## Zn_In + H near the a-Al2O3/bixbyite-In2O3(001) interface, located in bixbyite-type In2O3 at a distance of 3.9 Å from interface 1
HISS results
remark: one site in one model; a metastable level in HSE06; its depth differs with its charge; the same calculation in HSE06 missed its lab check
ε(+1/0) relative to the valence band maximum of bixbyite In2O3: 0.64 eV